First-principles data

crystal	symmetry	system	theory	computed bandgap energy [eV]
ZrPt2Ag	I4/mmm	-	DFT (PBEsol)	0.00
ZrPdZnIn	Imm2, No. 44	-	hybrid DFT (HSE06)	0.00
MgZn2S3	I-4m2	+2.25% shear strain between [001] and [110]	GW (G₀W₀@r²SCAN)	3.93
MgHg4Se2Te3	R3m	-	PBE0	0.60
Zn₂Sn₂As₃Sb	C2, No. 5	-2.4% biaxial strain in the (001) plane	hybrid DFT (HSE06)	0.54
orthorhombic BeSiN₂	Pna2₁, No. 33	-	HISS	7.30
BaCaO4	C2/m	-	GW (G₀W₀@r²SCAN)	5.12
KNaTl₂Cl₄	P2/m, No. 10	on the lattice of KNaTl2Br4	HISS+SOC	4.57